Simulation summary

According to r2SCAN+rVV10, a loss peak (mostly the symmetric stretch of H bonded to Mo and Si) in the infrared difference spectrum (after less before, reacting groups only, field normal to the surface, 20 cm-1 line width) of the step Cl* + SiH3* → SiH3Cl (earlier: SiH3Cl dissociates at its bond to Cl) on uncovered (110) face of molybdenum (1.1 nm² cell) (remark: not checked against measurements; the product may have lower forms) has an IR band strength lost per cell, taken as that of one line with the same peak amplitude of 16 km/mol.